Computed values

tetragonal Ge2TeSe (space group P4/mmm)
functional: PBE0-1/3
remark: doubtful: it includes the strain energy of another functional's geometry
GeTe–GeSe mixing energy (Fm-3m endmembers as reference): 18.95 meV/atom